Computed values

ordered Hf0.2Ti0.8N [#87] by PET-OMat-S (machine-learned potential) -> volume 10.1 Å³ per atom
ordered GaSe0.5S0.5 [#186], two-dimensional crystal, 1 monolayer by LDA+SOC (remark: doubtful) -> electron affinity 3.98 eV
GeSi2N4 [Pm], Al substituting for Si (site 1 of 4), 1 in 8 by SevenNet-0 (machine-learned potential) -> substitution energy 0.93 eV
Li3Sb [Fm-3m], (110) surface, 13.9 Å film by PBEsol (remark: doubtful: it includes the strain energy of another functional's geometry) -> surface energy 0.60 J/m²
CdSnGe2O7 [C2] by PBE -> mean distance from Ge to its 4 nearest neighbours 1.774 Å
ordered Ga0.5Al0.5P(11-20) [#156], film thickness 3.8 Å by LDA -> ionization potential 6.01 eV
ferrite (iron), (111)-oriented surface, film thickness 8.2 Å by LDA (remark: doubtful: it includes the strain energy of another functional's geometry) -> surface energy 3.65 J/m² [expt.: Fe (δ, Im-3m): mean surface energy 2.08 J/m² (at the melting point)]
WTiN2(10-10) [#164], film thickness 4.9 Å by PBEsol -> density of states within about 0.2 eV of the Fermi level 0.515 states/eV per atom